Calculations on gaseous O3 with PBE0-D3(BJ) yield a O-O distance of 1.26 Å.